At the r2SCAN level, NbP (I41md) (NbAs-type structure, in shear on (001) along [110], other stresses relaxed) shows a linear-elastic shear modulus of 111 GPa.